According to SCAN, BaSnS3 (space group Imma) has a volume of 25 Å³/atom.